Calculations on Al3B2P5 (No. 44) with SevenNet-0 (machine-learned potential) yield a heat of formation of -0.37 eV/atom.
With hybrid DFT (HSE06), we obtain for Cu3BiS4 (No. 215) a heat of formation of -0.24 eV/atom.